formula & symmetry & system & theory & result \\
\hline
CaLi$_2$Si$_4$S$_4$ & P$\bar{3}$m1, trigonal & - & HSEsol & calculated smallest valence-to-conduction band separation at the same k-point 1.47 eV; ρ 2.22 g/cc; energy relative to competing phases 100 meV atom⁻¹ \\
Li2CuVSe2S2 & No. 35 & - & r2SCAN & ρ 3.18 g/cc; energy relative to competing phases 47 meV atom⁻¹; cohesive energy of the solid 3.82 eV per atom \\
SnTiF$_6$ & P1, triclinic & - & r2SCAN & formation energy per atom -3.19 eV per atom \\
HfPb$_2$Se$_4$ & Pbam, orthorhombic & temperature: 900, bands: hse06, carriers: electrons, doping: 19 & strained cells' levels (r²SCAN, without spin-orbit coupling) & electron deformation potential 1.3 eV \\